CuZn8 (I4/mmm, tetragonal) by DFT-HSE06 → near-Fermi-level density of states (DOS, window half-width ≈ 0.4 eV) 0.279 states/eV per atom
Ca2ZnGa3Al4 (P-4m2, tetragonal) by DFT-r2SCAN (remark: doubtful) → near-Fermi-level density of states (DOS, window half-width ≈ 0.4 eV) 0.210 states/eV per atom
AgCuS6 (P-1, triclinic) by HSE12s → near-Fermi-level density of states (DOS, window half-width ≈ 0.4 eV) 0.248 states/eV per atom
Re4Al11 (P-1, triclinic), germanium-for-aluminum substitution (Ge_Al) (site 2 of 6), 4.55% Ge by DFT-r2SCAN → near-Fermi-level density of states (DOS, window half-width ≈ 0.4 eV) 0.180 states/eV per atom
Ag2Cu5Al5 (P3m1, trigonal), gallium-for-aluminum substitution (Ga_Al) (site 4 of 5), 5% Ga by SG4 → near-Fermi-level density of states (DOS, window half-width ≈ 0.4 eV) 0.327 states/eV per atom
Pt2In3 (P-3m1) by DFT (LDA) → near-Fermi-level density of states (DOS, window half-width ≈ 0.4 eV) 0.269 states/eV per atom
Pd4Pt4Si (Cm, monoclinic) by DFT-PBEsol → near-Fermi-level density of states (DOS, window half-width ≈ 0.4 eV) 0.953 states/eV per atom
AuCu4Si (C2/m), neutral Cu-on-Au antisite, 24-atom cell by DFT-r2SCAN (remark: doubtful) → near-Fermi-level density of states (DOS, window half-width ≈ 0.4 eV) 0.337 states/eV per atom